First-principles data

Q: What does DFT-PBEsol give for Ca₃PI₃ in Pmm2?
A: The directionally averaged hole effective mass (harmonic mean) is 1.144 m0.

Q: What does mBJ give for Li₂AgPO₄ in I4̄2m (remark: doubtful)?
A: The directionally averaged hole effective mass (harmonic mean) is 2.198 m0.

Q: What does optPBE-vdW give for Sr₃Sc₂O₆ in I4/mmm?
A: The directionally averaged hole effective mass (harmonic mean) is 1.340 m0.

When InCuS2 (roquesite, I-42d) is measured, the hole mass is 1.3 m_e (Hall effect).
Q: What does hybrid DFT (HSE06) give for CuAu-ordered InCuS2 in P-4m2?
A: The directionally averaged hole effective mass (harmonic mean) is 0.370 m0, the VRH shear modulus G is 27.55 GPa, the Young's modulus E in the Hill approximation is 72.92 GPa, the frequency of the highest optical mode at Γ in the computed cell is 335.0 cm⁻¹, the Poisson's ratio ν_H in the Hill approximation is 0.324 and the longitudinal acoustic velocity (polycrystalline average) is 4.753 km s⁻¹.

Task: estimate the DFT (LDA) result for AgTl₂TaO₄ in Cm.
Answer: directionally averaged hole effective mass (harmonic mean) 1.782 m0

Task: estimate the optPBE-vdW result for ordered KLiTe₀.₇₅Se₀.₂₅ in Pm.
Answer: directionally averaged hole effective mass (harmonic mean) 0.676 m0 and ΔE_mix vs. Pnma KLiTe and Pnma KLiSe 8.216 meV/atom

Q: What does WC give for KRbAgRhF6 in F-43m (remark: doubtful)?
A: The directionally averaged hole effective mass (harmonic mean) is 6.957 m0.

Task: estimate the DFT (r2SCAN) result for Sc5In3N8 in Pmmm (remark: doubtful).
Answer: directionally averaged hole effective mass (harmonic mean) 0.498 m0

Q: What does vdW-DF2 give for YScIn2N4 in Cm?
A: The directionally averaged hole effective mass (harmonic mean) is 0.584 m0.

Q: What does MGGAC give for La₃YSe₆ in P3m1?
A: The directionally averaged hole effective mass (harmonic mean) is 0.471 m0.

Task: estimate the DFT-PBEsol result for RbSnInBr₄Cl₂ in C2 (remark: doubtful).
Answer: directionally averaged hole effective mass (harmonic mean) 4.205 m0

Task: estimate the rVV10 result for ordered MgSn₀.₅Si₀.₅P₂ in I4̄.
Answer: directionally averaged hole effective mass (harmonic mean) 0.437 m0, VRH shear modulus G 30.66 GPa, Young's modulus E in the Hill approximation 79.18 GPa, C11 94.65 GPa and C12 46.67 GPa

Q: What does DFT-PBEsol give for Na₂ZnSnTe₄ in I4̄?
A: The directionally averaged hole effective mass (harmonic mean) is 0.386 m0, the VRH shear modulus G is 4.59 GPa, the Young's modulus E in the Hill approximation is 12.75 GPa, the C11 is 40.17 GPa and the C12 is 20.64 GPa.

Task: estimate the DFT (r2SCAN) result for CaIn₂Te₄ in I4/m.
Answer: directionally averaged hole effective mass (harmonic mean) 0.345 m0

Q: What does hybrid DFT (HSE06) give for CaGeF₆ in Fm3̄m (remark: doubtful)?
A: The directionally averaged hole effective mass (harmonic mean) is 4.607 m0.

Q: What does DFT-PBEsol give for MgPb4S5 in Immm?
A: The directionally averaged hole effective mass (harmonic mean) is 0.279 m0, the VRH shear modulus G is 30.17 GPa, the Young's modulus E in the Hill approximation is 77.71 GPa, the Poisson's ratio ν_H in the Hill approximation is 0.288, the longitudinal acoustic velocity (polycrystalline average) is 3.815 km s⁻¹ and the shear sound speed (polycrystalline) is 2.082 km s⁻¹.

Task: estimate the mBEEF result for Rb₂AgCuTe₂ in P6̄m2.
Answer: directionally averaged hole effective mass (harmonic mean) 0.178 m0

Q: What does optB88-vdW give for ordered Cs₁.₅K₀.₅AuAs₀.₅P₀.₅ in Pm?
A: The directionally averaged hole effective mass (harmonic mean) is 1.440 m0 and the ΔE_mix vs. Pm Cs₃KAu₂P₂ and Pm Cs₃KAu₂As₂ is 3.140 meV/atom.

Q: What does r2SCAN+D3(BJ) give for Ag4I3Br in I-42m?
A: The directionally averaged hole effective mass (harmonic mean) is 0.496 m0.

Q: What does BEEF-vdW give for Ga2Sc2AlN5 in R3m?
A: The directionally averaged hole effective mass (harmonic mean) is 0.665 m0.

Task: estimate the DFT (r2SCAN) result for GaAl5P3As3 in Pmm2.
Answer: directionally averaged hole effective mass (harmonic mean) 0.347 m0, VRH shear modulus G 49.20 GPa, Young's modulus E in the Hill approximation 123.3 GPa, Poisson's ratio ν_H in the Hill approximation 0.253 and Vickers hardness H_V from an empirical formula 7.428 GPa

Task: estimate the DFT-PBEsol result for CsRbK₂BeAs₂ in R3m.
Answer: directionally averaged hole effective mass (harmonic mean) 1.417 m0, VRH shear modulus G 5.51 GPa, Young's modulus E in the Hill approximation 14.80 GPa, frequency of the highest optical mode at Γ in the computed cell 775.4 cm⁻¹, ΔE_mix vs. R3̄m Cs₂K₂BeAs₂ and R3̄m Rb₂K₂BeAs₂ 3.178 meV/atom and Poisson's ratio ν_H in the Hill approximation 0.343

Q: What does rev-vdW-DF2 give for W₃Te₂S₄ in P1?
A: The directionally averaged hole effective mass (harmonic mean) is 1.000 m0.

Q: What does DFT-PBEsol give for RbSnGaF6 in P1 (remark: doubtful)?
A: The directionally averaged hole effective mass (harmonic mean) is 2.419 m0.

Task: estimate the r2SCAN+D4 result for Mg₂LiInS₄ in I4̄2m.
Answer: directionally averaged hole effective mass (harmonic mean) 0.688 m0

Task: estimate the hybrid DFT (HSE06) result for MgCd3SeTe3 in Amm2.
Answer: directionally averaged hole effective mass (harmonic mean) 0.318 m0

Task: estimate the r2SCAN+D3(BJ) result for CdSb₂ in P4₃2₁2.
Answer: directionally averaged hole effective mass (harmonic mean) 0.393 m0

Q: What does WC give for ordered Lu₂Si₀.₅Ge₁.₅O₇ in R3̄m?
A: The directionally averaged hole effective mass (harmonic mean) is 1.516 m0.

Q: What does rev-vdW-DF2 give for CaMgVI₆ in P312 (remark: doubtful)?
A: The directionally averaged hole effective mass (harmonic mean) is 2.609 m0.

Q: What does DFT-PBEsol give for Ba2Al3GaSe8 in Pm?
A: The directionally averaged hole effective mass (harmonic mean) is 0.816 m0, the VRH shear modulus G is 17.29 GPa, the Young's modulus E in the Hill approximation is 43.66 GPa, the frequency of the highest optical mode at Γ in the computed cell is 419.6 cm⁻¹, the ΔE_mix vs. Cccm BaGa₂Se₄ and Cccm BaAl₂Se₄ is 0.516 meV/atom and the Poisson's ratio ν_H in the Hill approximation is 0.262.

Q: What does DFT (r2SCAN) give for Mg3Cd2HgSe6 in P3m1?
A: The directionally averaged hole effective mass (harmonic mean) is 0.355 m0.

Task: estimate the DFT-PBEsol result for ordered Ge₀.₂₅Si₀.₇₅ in P4̄m2 (P = 1.5 GPa) (remark: doubtful: the gap is so narrow that the bands may be inverted).
Answer: directionally averaged hole effective mass (harmonic mean) 0.189 m0